Calculated properties

crystal; symmetry; case; theory; result
strontium palladium antimonide SrPdSb; -; (11-20)-cut slab, approximately 9 Å thick, indexed in the unit cell of the ordered structure; PBEsol; work function Φ 3.9 eV
nickel tin antimonide Ni2SnSb; Pbcm, no. 57; -; LDA; DOS within ~0.4 eV of E_F 0.501 states/eV per atom